Calculated properties

| Formula | Space group | Case | Theory | Remark | Substitution energy E_sub [eV] |
|---|---|---|---|---|---|
| SrFe2P4 | I4/mmm | S substituting for P, 1 in 16 | GGA-PBEsol | - | 0.2 |
| TiO2(B) | - | Pd-on-Ti substitution (Pd_Ti) (5-fold site), 1-in-12 replacement | HSE06 | - | 9.7 |
| NiSi2 | Fm-3m | Sc substituting for Ni, 1 in 8 | LDA | doubtful: it includes the strain energy of another functional's geometry | 2.6 |
| BaUO4 | Pbcm | Sr substituting for Ba, 1 in 4 | HSE06 | - | 0.1 |
| α-GeTe | R3m | Ti substituting for Ge, 1 in 16 | GGA-PBEsol | - | -0.2 |
| monoclinic Nb3Ti3Ge4 | C2, No. 5 | Al-on-Ge substitution (Al_Ge) (site 1 of 3), 1-in-12 replacement | MACE-MPA-0 (machine-learned potential) | - | 0.7 |
| Sn2Ge7Si7 | Pm | P substituting for Sn (next to 3 Ge and 1 Si), 1 in 4 | r2SCAN+SOC | - | 0.1 |
| TaNi6In | P4/mmm | Mn substituting for Ni (next to 2 In, 8 Ni and 2 Ta), 1 in 24 | MACE-MPA-0 (machine-learned potential) | - | 0.6 |
| Ta4V3Rh | P4/mmm | Mo substituting for Ta, 1 in 16 | r²SCAN | - | 0.0 |
| tetragonal Co2B | I4/mcm, No. 140 | Ni-on-Co substitution (Ni_Co), 1-in-16 replacement | r²SCAN | doubtful | 0.0 |
| tetragonal AuRhV3 | I4mm, No. 107 | Ag-on-Rh substitution (Ag_Rh), 1-in-5 replacement | MACE-MPA-0 (machine-learned potential) | - | 1.3 |
| tetragonal AgPt2Sc | I4/mmm, No. 139 | Hf-on-Sc substitution (Hf_Sc), 1-in-8 replacement | HSE06 | - | 0.0 |